Simulation summary

formula & space group & case & method & result \\
\hline
2H-NbS2 & No. 194 & +2.4% (0001) biaxial strain & HSE06+D3(BJ) & density of states within about 0.2 eV of the Fermi level 0.792 states/eV per atom; energy relative to the unstrained cell 17.20 meV/atom; mean in-plane stress, positive in tension 5.962 GPa \\
ordered Mg0.5Hg0.5Se0.5Te0.5 & No. 160 & - & DFT (PBEsol) & formation energy -0.60 eV/atom \\